Simulation summary

formula & space group & method & remark & result \\
\hline
AlAu2InS4 (116) & I-42m, no. 121 & r²SCAN+rVV10 & perhaps lowered by a distortion & surface energy 0.3 J/m² \\
BiNa3Se4 & I-43m, no. 217 & r²SCAN+rVV10 & - & density 4.76 g cm⁻³; energy relative to competing phases 156 meV/atom; cohesive energy Ec 2.86 eV/atom \\
Bi3O4F & I23 & DFT (r2SCAN) & - & net magnetization 0.0 μB per atom \\
Ba11Ir4O24 & I41/a, no. 88 & DFT (r2SCAN) & - & density 7.02 g cm⁻³; energy relative to competing phases -23 meV/atom; cohesive energy Ec 5.23 eV/atom \\
Ca2F4LiLu2NaO8Si2 & I41/acd, no. 142 & DFT (r2SCAN) & - & average volume per atom 12 Å³ per atom \\
HLiO9S2Sr2 & P31, no. 144 & DFT (PBEsol) & - & E_f -2.1 eV/atom \\
magnesium hexafluorozirconate (100) & Fm-3m, no. 225 & DFT (r2SCAN) & - & CO adsorption energy with the functional used in this calculation -0.33 eV \\
Ba2Gd5Sb5Te2 & I4/mmm, no. 139 & DFT (r2SCAN) & - & calculated Eg 0.0 eV \\